Calculations on a neutral niobium vacancy (Vac_Nb) in VNbS4 (space group P-6m2) (24-atom simulation cell) with DFT (LDA) yield a near-Fermi-level density of states (DOS, window half-width ≈ 0.4 eV) of 0.651 states/eV per atom, a net spin magnetization integrated over the cell of 0.022 μB and a maximum spin magnetic moment on a single atom of 0.006 μB.

Calculations on GaTaC2 (space group R3m) with PBE0@PBE yield a calculated energy band gap of 2.0 eV.